According to GGA-PBEsol, Bi substituting for Mo in TaWMoN3 (R3) (1 in 4) has a near-Fermi-level density of states (DOS, window half-width ≈ 0.4 eV) of 0.411 states/eV per atom.

At the r2SCAN+rVV10 level, In6Se5S (Cm, no. 8) (remark: doubtful: it includes the strain energy of another functional's geometry) shows an enthalpy of formation of -0.67 eV per atom.

At the PBE+D3(BJ) level, a 2D slab of CdSn5O6 (Pmm2, no. 25) (layer count 1) shows a nearest-neighbor distance averaged over all atoms of 2.189 angstrom, a distance between the outermost atomic planes of 2.389 angstrom, a lattice parameter a of 4.200 angstrom and a b lattice parameter of 10.79 angstrom.

At the MACE-MPA-0 (machine-learned potential) level, ZrSnGeSi3N8 (Pm, no. 6) shows a transverse acoustic velocity vT in polycrystalline form of 3.085 km s⁻¹ and a Debye characteristic temperature from elastic data of 440.4 K.

According to GGA-PBEsol, the tetragonal BaFe2As2(101) surface (11.2 Å thick) (remark: doubtful) has a theoretical E_gap of 0.00 eV. Experimentally, bulk BaFe2As2 (phase not stated) has a band gap of 0 eV (a metal, no gap).

According to GGA-PBEsol, a substitutional Mn impurity at the Cu site in Cu2O (Pn-3m, no. 224) (1 of 32 replaced) (remark: doubtful: the moment doesn't fit the electron count, so bands are partly filled on this k-mesh) has a theoretical widest DOS gap near the Fermi level EF of 0.374 eV and a theoretical HOMO-LUMO energy gap ΔEHL of 0.000 eV. As measured, undoped Cu2O (cuprite, Pn-3m) has a band gap of 2.1 eV.

At the LDA level, the (110) surface of TaC (F-43m) (13.6 Å film) (remark: doubtful: it includes the strain energy of another functional's geometry) shows a surface energy σ of 2.54 J/m^2. In the lab, TaC (phase not stated) shows a mean surface energy of 1.29 J/m² (1373 K).

According to HSE06@PBE, wurtzite GaN (P6_3mc, no. 186) has a theoretical E_gap of 2.92 eV. Experiment gives it a band gap of 3.5 eV (hexagonal, 0 K).

At the GGA-PBEsol level, the orthorhombic Ti3Sn(001) surface (4.7 Å thick) shows an E_vac − EF of 4.32 eV.

According to HSE06@PBE, the (101) surface of RbInTe2 (I4/mcm) (5.6 Å film) has an ionization energy of 4.92 eV.

According to optB88-vdW, a substitutional I impurity at the Se site (next to 1 Nb and 2 Ti) in TiNbSe2Te2 (Pm, no. 6) (1 of 8 replaced) has a near-Fermi-level density of states (DOS, window half-width ≈ 0.4 eV) of 0.573 states/eV per atom.

According to MACE-MPA-0 (machine-learned potential), a substitutional Bi impurity at the Hf site (site 1 of 2) in ordered Hf0.75Zr0.25O2 (I-42m, no. 121) (1 of 6 replaced) has a substitution energy E_sub of 7.95 eV.